According to r2SCAN+rVV10, Dy-doped, O-deficient tetragonal Hf0.5Zr0.5O2 (P42/nmc) with Dy on 18.8% of cation sites and compensating vacancies on 4.69% of O sites (cell and ions relaxed to zero stress, single Hf13Zr13Dy6O61 SQS cell) (remark: the tetragonal cell is distorted, and is tetragonal only on average; nearer to cubic than to tetragonal) has an effective coordination number of Dy of 7.3, an average bond length of Dy of 2.333 Å, an effective coordination number of Hf of 6.8, an average bond length of Hf of 2.136 Å, an effective coordination number of Zr of 6.8 and an average bond length of Zr of 2.157 Å.
According to r2SCAN+rVV10, polar orthorhombic (Pca21) Hf0.5Zr0.5O2 with Dy on 12.5% of the cation sites and compensating vacancies on 3.12% of the O sites (stress-free, one quasi-random Hf14Zr14Dy4O62 cell) has an effective coordination number of Dy of 6.8, an average bond length of Dy of 2.298 Å, an effective coordination number of Hf of 6.5, an average bond length of Hf of 2.122 Å, an effective coordination number of Zr of 6.6 and an average bond length of Zr of 2.143 Å.
At the r2SCAN+rVV10 level, antipolar Pbca-HfO2 with 12.5% of the host cations replaced by dysprosium and 3.12% of the oxygen sites left vacant to compensate (cell and ions relaxed to zero stress, single Hf28Dy4O62 SQS cell) shows an effective coordination number of Dy of 6.7, an average bond length of Dy of 2.293 Å, an effective coordination number of Hf of 6.6, an average bond length of Hf of 2.126 Å, an effective coordination number of O of 3.4 and an average bond length of O of 2.138 Å.
At the r2SCAN+rVV10 level, rutile TiO2 with 2 Dy for Ti and 1 O vacancy in 16 formula units (lowest arrangement found, stress-free, space group P1) (remark: not checked against measurements; the rutile cell is partly reconstructed; the rutile cell can't hold a distortion that may lower it) shows an effective coordination number of Dy of 6, a maximum displacement of dysprosium atoms from their ideal sites of 0.34 Å and a maximum displacement of oxygen atoms from their ideal sites of 0.43 Å.